Computed values

Ti2Nb3Al4 (space group C2/m) by r²SCAN → CIELAB lightness 78, redness (a*) 2, CIELAB yellow-blue coordinate b* 1, CIELAB chroma C* 2
Tl3U3PuTe8 (space group R-3m) by r2SCAN+rVV10 → mean atomic volume 37 Å3/atom
Zn2Mo3O8 (space group P63mc) by r2SCAN+U shifted to the HSE06 gap → ordinary refractive index at 589 nm 3.01, n_c(589 nm) 2.35
Eu5Ru2O12 (space group C2/m) by r²SCAN → magnetic moment per atom 0.0 Bohr magnetons per atom
GdHICl (space group P63mc) by r2SCAN+rVV10 → energy separation to the next valence band of the same spin 0.00 eV
rock-salt YAs by r²SCAN → Y 4d electron count per atom (filled states) 1.9, As 4s electron count per atom (filled states) 1.5, barycentre of the filled part of the As 4s band referenced to the Fermi energy -10.35 eV, As 4p electron count per atom (filled states) 4.0, barycentre of the filled part of the As 4p band referenced to the Fermi energy -2.27 eV
Cu6AgSn (space group P-6m2) by r²SCAN → real part of the dielectric function at 633 nm -17, absorptive part ε_2 of the complex permittivity for 633 nm light 9.6
BaCo2Sn2 (space group C2/c) by r²SCAN → shortest Co–Sn distance 2.54 Å, shortest Ba–Co distance 3.48 Å
Pd2GaAl (space group P21) by r²SCAN → Pd 4d electron count per atom (filled states) 9.3, barycentre of the filled part of the Pd 4d band referenced to the Fermi energy -3.67 eV, Ga 4s electron count per atom (filled states) 1.1, barycentre of the filled part of the Ga 4s band referenced to the Fermi energy -6.96 eV, Ga 4p electron count per atom (filled states) 2.2, barycentre of the filled part of the Ga 4p band referenced to the Fermi energy -3.87 eV
Ac4Co3FeO12 (space group P-1) by r2SCAN+U shifted to the HSE06 gap → zero-frequency electronic refractive index 2.60, ε_∞ 6.74, refractive index at a wavelength of 589 nm 3.09, long-wavelength refractive-index anisotropy 0.140, optical birefringence at 589 nm 0.411, direct absorption onset at α = 1 μm⁻¹ 2.31 eV
Ga8Ge (space group Fmmm) by r²SCAN → Drude plasma frequency 9.24 eV, RMS Fermi velocity 12.6 ×10⁵ m/s, resistivity–mean free path product (ρλ) 7.70 ×10⁻¹⁶ Ω m², lowest plasma frequency ω_p 8.73 eV, largest intraband plasma frequency 9.64 eV, resistivity–mean free path product along the best axis 7.03 ×10⁻¹⁶ Ω m²
GdUIr2 (space group P21/m) by r²SCAN → U 5f electron count per atom (filled states) 2.8, barycentre of the filled part of the U 5f band referenced to the Fermi energy -1.21 eV, Ir 5d electron count per atom (filled states) 7.9, barycentre of the filled part of the Ir 5d band referenced to the Fermi energy -2.93 eV
HfCoRh2 (space group P4/mmm) by r²SCAN → unscreened Drude plasma energy 4.93 eV, minimum Drude plasma frequency over polarization directions 4.88 eV, energy of the lowest plasmon mode 10.20 eV, solar absorptance of an opaque sample 45 %, daylight transmission at 10 nm thickness 17 %, spectral width of the indefinite-permittivity range 0.00 eV
Mg14ZrGa (space group Amm2) by r²SCAN → interband contribution to ε_2 at 0.5 eV 157, interband contribution to ε_2 at 0.75 eV 94, interband contribution to ε_2 at 1 eV 60, interband contribution to ε_2 at 1.25 eV 51, interband contribution to ε_2 at 1.5 eV 36, interband contribution to ε_2 at 2 eV 19
PdPtZn (space group Cm) by r²SCAN → reflectivity at 450 nm 56 %, reflectivity at 550 nm 61 %, reflectivity at 633 nm 64 %, reflectivity at 650 nm 65 %
Sc4Co2Ru (space group R-3m) by r²SCAN → average Bader volume per Sc atom 12.1 Å3, average Bader volume per Co atom 25.2 Å3, average Bader volume per Ru atom 23.3 Å3
Ag2ZnAl (space group Imm2) by r²SCAN → formation energy from the elements 0.0 eV/atom
BaCuScTe3 (space group Cmcm) by r2SCAN+rVV10 → energy above hull (E_hull) 0.0 meV atom⁻¹, cohesive energy (E_coh) 4.38 eV/atom, crystallographic density D_x 6.01 g/cm3, ΔH_f (incl. SOC) -1.360 eV/atom
Ca3Ni6Zn2 (space group Im-3m) by r²SCAN → volume-normalized absorption cross section of a small nanosphere in water (400–700 nm) 17 μm²/μm³, volume-normalized absorption cross section of a small nanosphere in water (700–1350 nm) 5.2 μm²/μm³
Cs3MgSn2Cl9 (space group P-3m1) by r2SCAN+rVV10 → average net Bader charge per Cs atom 0.89 e, average net Bader charge per Mg atom 1.74 e, average net Bader charge per Sn atom 1.36 e, average net Bader charge per Cl atom -0.79 e
La2Os2Ge2C (space group C2/m) by r²SCAN → Drude plasma frequency 2.48 eV, RMS Fermi velocity 3.05 ×10⁵ m/s, resistivity–mean free path product (ρλ) 27.1 ×10⁻¹⁶ Ω m², lowest plasma frequency ω_p 1.98 eV, largest intraband plasma frequency 3.01 eV, resistivity–mean free path product along the best axis 19.5 ×10⁻¹⁶ Ω m²
HfTiIrCu (space group F-43m) by r²SCAN → formation energy from the elements -0.6 eV/atom
Cs2NpI5Br (space group I4mm) by HSE06 → theoretical E_gap 2.2 eV
PtF4 (space group P212121) by r²SCAN → energy separation ΔE to the next valence band 0.00 eV